Calculated properties

HSE06 run on SiO2 (silica) (space group C2/c, #15), vanadium dopant on a silicon site (site 1 of 2), doped with 16.7% vanadium finished: calculated largest spacing between adjacent energy levels near the Fermi level = 2.993 eV, calculated HOMO-LUMO gap = 2.993 eV, total magnetization of the cell = 1 μ_B, largest single-site spin moment (m_max) = 0.787 μ_B [observed: undoped SiO2 (phase not stated): band gap = 9.0 eV (300 K)]